With r2SCAN+rVV10, we obtain for trigonal Al$_{2}$Ti$_{4}$O [P$\bar{3}$m1, No. 164] (partner: Mg(0001), face: (0 0 1)) a work of adhesion to Mg(0001) by r2SCAN+rVV10 of 2.43 J/m².

Calculations on orthorhombic PtMg$_{2}$Nd [Cmcm, No. 63] (partner: Mg(0001)) with r2SCAN+rVV10 yield a work of adhesion to Mg(0001) by r2SCAN+rVV10 of 1.75 J/m², a wetting ratio with Mg(0001) by r2SCAN+rVV10 of 1.23 and an energy of the interface with Mg(0001) by r2SCAN+rVV10 of 0.17 J/m².

Calculations on tetragonal Cu$_{2}$Ti$_{2}$Y$_{2}$O [I4/mmm, No. 139] (partner: Mg(0001), face: (1 0 0)) with r2SCAN+rVV10 yield a work of adhesion to Mg(0001) by r2SCAN+rVV10 of 1.96 J/m², a wetting ratio with Mg(0001) by r2SCAN+rVV10 of 1.38 and an energy of the interface with Mg(0001) by r2SCAN+rVV10 of 0.69 J/m².

With r2SCAN+rVV10, we obtain for trigonal V$_{6}$CN$_{2}$ [P312, No. 149] (partner: Mg(0001)) a work of adhesion to Mg(0001) by r2SCAN+rVV10 of 3.01 J/m² and a wetting ratio with Mg(0001) by r2SCAN+rVV10 of 2.13.